Simulation summary

* PbSrTi2O6 [No. 38]: MACE-MPA-0 (machine-learned potential) formation energy per atom -2.89 eV per atom